r²SCAN run on HfC in Fm-3m, interstitial Os finished: Bader charge on Os = 0.10 e, Os site moment, m(Os) = 0 μ_B, trace of the relaxation volume tensor = 26.7 Å3, shortest Os-C interatomic distance = 1.95 angstrom, shortest Os-Hf interatomic distance = 2.23 angstrom
r²SCAN run on dimolybdenum nitride in I4₁/amd, Os interstitial finished: Bader charge on Os = -0.79 e, Os site moment, m(Os) = 0 μ_B, trace of the relaxation volume tensor = 22.7 Å3, shortest Os-Mo interatomic distance = 2.32 angstrom, shortest Os-N interatomic distance = 2.76 angstrom
r²SCAN run on VN in P-6m2, Os on V's site finished: Bader charge on Os = 1.02 e, Os site moment, m(Os) = 0 μ_B, trace of the relaxation volume tensor = 2.4 Å3, shortest Os-N interatomic distance = 2.08 angstrom, shortest Os-V interatomic distance = 2.66 angstrom
r²SCAN run on nickel monosilicide in Pnma, Os-for-Ni substitution finished: Bader charge on Os = -1.67 e, Os site moment, m(Os) = 0 μ_B, trace of the relaxation volume tensor = 6.0 Å3, shortest Os-Si interatomic distance = 2.33 angstrom, shortest Os-Ni interatomic distance = 2.68 angstrom
r²SCAN run on rhodium aluminide in Pm3̄m, vacancy-mediated migration of Os, begun from Os on an Al site and an Al vacancy, lowest pair configuration with Os relocated to an Rh site finished: Bader charge on Os in the most stable configuration = -2.24 e, magnetic moment of Os in the lowest-energy state = 0 μ_B, ground-state relaxation volume = -3.3 Å3, shortest Os–Al interatomic distance in the most stable configuration = 2.54 angstrom, shortest Os–Rh interatomic distance in the most stable configuration = 2.56 angstrom